| formula | symmetry | system | functional | remark | result |
|---|---|---|---|---|---|
| ScInN2 | P3m1 | -1.5% uniaxial strain along [1-100] | PET-OMat-S (machine-learned potential) | - | atomic volume 15.2 Å³ per atom |
| ZrTiHf2O8 | C222 | on the lattice of ZrTiGe2O8 | GAM | - | theoretical direct band gap 3.248 eV |
| ordered Hf₀.₅Zr₀.₅SeTe | P3̄m1 | - | rVV10 | - | D(E) averaged from about 0.2 eV below to about 0.2 eV above EF 0.269 states/eV per atom |
| W₅Pt | Cmmm | - | MACE-MPA-0 (machine-learned potential) | - | atomic volume 15.8 Å³ per atom |
| CdSnSiO5 | C2/c | -2.4% uniaxial strain along [001], other dimensions held | hybrid DFT (HSE06) | - | theoretical direct band gap 4.369 eV |
| MnNiCu2 | I4/mmm | on the lattice of MnPtCu2 | hybrid DFT (HSE06) | - | frequency of the lowest Γ-point optical mode (negative values denote imaginary frequencies) 137.0 cm-1 |
| Nb₂MoPt | P4/mmm | - | hybrid DFT (HSE06) | - | D(E) averaged from about 0.2 eV below to about 0.2 eV above EF 0.744 states/eV per atom; ⟨vF⟩ 4.631 10⁵ m/s |
| LaCuGe | P6̄m2 | - | DFT (r2SCAN) | - | formation energy -0.72 eV per atom |
| Ti2CrFe | Fm-3m | - | MACE-MPA-0 (machine-learned potential) | - | G_VRH 81.88 GPa; modulus of elasticity (Hill average) 214.7 GPa; C11 348.7 GPa; C12 109.8 GPa; C44 63.33 GPa; Poisson's ratio from the Hill-averaged bulk and shear moduli 0.311 |
| Fe₅Ga | Cmmm | (001)-plane biaxial strain: -1.6% | DFT (PBEsol) | - | theoretical band gap 0.00 eV |
| Ba3Ca | I4/mmm | on the lattice of Ba3Sr | DFT (LDA) | - | D(E) averaged from about 0.2 eV below to about 0.2 eV above EF 1.720 states/eV per atom; ⟨vF⟩ 2.357 10⁵ m/s |
| stannite-type Ag₂ZnSnS₄ | - | (110)-plane biaxial strain: +0.5% | hybrid DFT (HSE06) | - | atomic volume 23.4 Å³ per atom |
| Rh₂Ni₂Mg₃In | Fmmm | (100)-plane biaxial strain: +1.5% | DFT (r2SCAN) | - | frequency of the lowest Γ-point optical mode (negative values denote imaginary frequencies) 71.56 cm-1 |
| MgO | P3m1 | [11̄00], [112̄0] shear strain component = +2.4% | PET-OMat-S (machine-learned potential) | - | E_strain 1.122 meV atom⁻¹; tangential stress 1.213 GPa |
| double perovskite MgLa₂GeO₆ | - | pressure: 5 GPa | DFT (PBEsol) | - | atomic volume 11.3 Å³ per atom |
| ordered Mo₀.₇₅W₀.₂₅SSe | P1 | - | rev-vdW-DF2 | doubtful: it includes the strain energy of another functional's geometry | mixing energy relative to MoSSe and WSSe in the Cm structure -4.808 meV atom⁻¹ |
| Hf₅Cd | P4/mmm | +2% axial strain in the [100] direction | hybrid DFT (HSE06) | - | atomic volume 22.6 Å³ per atom |
| BaSnO₂ | Pmmn | - | BEEF-vdW | - | atomic volume 25.9 Å³ per atom |
| SrCdAsI | R3̄m | - | rVV10 | - | frequency of the lowest Γ-point optical mode (negative values denote imaginary frequencies) 26.66 cm-1 |
| LaZr₂Ir₂ | I4/mmm | - | TM | - | formation energy -0.65 eV per atom |
| ordered BaHf₀.₅Zr₀.₅O₃ | Fm3̄m | pressure: 5 GPa | MS1 | - | atomic volume 14.3 Å³ per atom |
| PdB₂O₄ | C2/c | same cell size and shape as ZnB₂O₄ | PBEsol+DMFT | - | largest long-lived d-shell local moment in the paramagnetic state 1.666 Bohr magnetons; largest equal-time local magnetic moment of any d shell 1.746 Bohr magnetons |
| In₂GaN₃ | P3̄m1 | (0001)-plane biaxial strain: -1% | PET-OMat-S+D3(BJ) (machine-learned potential) | - | orientation-averaged phonon thermal conductivity at 300 K 5.307 W m⁻¹ K⁻¹; lattice thermal conductivity perpendicular to the c axis at 300 K 5.075 W m⁻¹ K⁻¹; c-axis component of the lattice thermal conductivity tensor at 300 K 5.769 W m⁻¹ K⁻¹; mean phonon thermal conductivity κph at 300 K, excluding phonon-isotope scattering 5.314 W m⁻¹ K⁻¹ |
| TiW₂O₈ | P3̄m1 | - | N12 | - | effective mass of electrons 0.93 m0 |